Q: What does r²SCAN+U give for CrTcF6 (C2/m, #12)?
A: The field gradient Vzz (Cr) is -1.15 ×10²¹ V/m², the field gradient's asymmetry (Cr) is 0.31, the quadrupole coupling size (Cr) is 4.17 MHz, the highest NQR line (Cr) is 2.12 MHz, the field gradient Vzz (Tc) is 17.7 ×10²¹ V/m² and the field gradient's asymmetry (Tc) is 0.13.

Q: What does r²SCAN+rVV10 give for SnN2Te2 (C2/m)?
A: The field gradient Vzz (Sn) is -0.33 ×10²¹ V/m², the field gradient's asymmetry (Sn) is 0.38, the field gradient Vzz (N) is -11.5 ×10²¹ V/m², the field gradient's asymmetry (N) is 0.01, the quadrupole coupling size (N) is 5.66 MHz and the highest NQR line (N) is 4.25 MHz.

Task: estimate the r2SCAN result for LaRh2As (Cmcm).
Answer: field gradient Vzz (La) -5.05 ×10²¹ V/m², field gradient's asymmetry (La) 0.50, quadrupole coupling size (La) 25.2 MHz, highest NQR line (La) 5.25 MHz, field gradient Vzz (As) -5.64 ×10²¹ V/m² and field gradient's asymmetry (As) 0.00

Q: What does r2SCAN give for Na2SrAg2As2 (R-3m)?
A: The field gradient Vzz (Na) is -0.26 ×10²¹ V/m², the field gradient's asymmetry (Na) is 0.00, the quadrupole coupling size (Na) is 0.656 MHz, the highest NQR line (Na) is 0.328 MHz, the field gradient Vzz (Sr) is 0.43 ×10²¹ V/m² and the field gradient's asymmetry (Sr) is 0.00.

Q: What does r²SCAN+U give for CaInMoF6 (P-31c, #163)?
A: The field gradient Vzz (Ca) is 2.82 ×10²¹ V/m², the field gradient's asymmetry (Ca) is 0.00, the quadrupole coupling size (Ca) is 2.78 MHz, the highest NQR line (Ca) is 0.596 MHz, the field gradient Vzz (In) is -0.82 ×10²¹ V/m² and the field gradient's asymmetry (In) is 0.00.

Q: What does r2SCAN give for KNOF2 (Pnma)?
A: The field gradient Vzz (F) is 10.5 ×10²¹ V/m² and the field gradient's asymmetry (F) is 0.12.

Q: What does r²SCAN+rVV10 give for Bi2MgSe4 (Fd-3m, #227)?
A: The field gradient Vzz (Bi) is -2.28 ×10²¹ V/m², the field gradient's asymmetry (Bi) is 0.00, the quadrupole coupling size (Bi) is 23.3 MHz, the highest NQR line (Bi) is 3.88 MHz, the field gradient Vzz (Mg) is 0.00 ×10²¹ V/m² and the field gradient Vzz (Se) is 4.07 ×10²¹ V/m².

Q: What does r2SCAN give for Pd3In (Pmmn, #59)?
A: The field gradient Vzz (In) is -1.46 ×10²¹ V/m², the field gradient's asymmetry (In) is 0.08, the quadrupole coupling size (In) is 27.3 MHz and the highest NQR line (In) is 4.55 MHz.

Task: estimate the r2SCAN result for Pd2AgSe (Cmcm, #63).
Answer: field gradient Vzz (Ag) -2.77 ×10²¹ V/m², field gradient's asymmetry (Ag) 0.90, field gradient Vzz (Se) 0.91 ×10²¹ V/m² and field gradient's asymmetry (Se) 0.71

Task: estimate the r²SCAN+rVV10 result for Rb4HgP2S8 (P-1, #2).
Answer: field gradient Vzz (P) 3.75 ×10²¹ V/m² and field gradient's asymmetry (P) 0.12

Task: estimate the r²SCAN+rVV10 result for Ag4Te3Se2 (C2/m).
Answer: field gradient Vzz (Se) 29.9 ×10²¹ V/m² and field gradient's asymmetry (Se) 0.04

Q: What does r²SCAN+rVV10 give for Ga3AsTe2Se (Cm, #8)?
A: The field gradient Vzz (As) is 1.99 ×10²¹ V/m², the field gradient's asymmetry (As) is 0.31, the quadrupole coupling size (As) is 15.0 MHz, the highest NQR line (As) is 7.59 MHz, the field gradient Vzz (Se) is -34.9 ×10²¹ V/m² and the field gradient's asymmetry (Se) is 0.40.